Simulation summary

RuSi [Pm-3m] by RPBE on rescaled r2SCAN geometries (remark: not checked against measurements) → bulk ballistic conductance per area at 300 K (along [111]) 0.445 ×10¹⁵ S/m²